Simulation summary

formula  symmetry  theory  formation energy from the elements [eV atom⁻¹]
CoNi3B4  Cm  optPBE-vdW  -0.24
C4HfNbTaW  Cm, No. 8  GGA-PBEsol  -0.58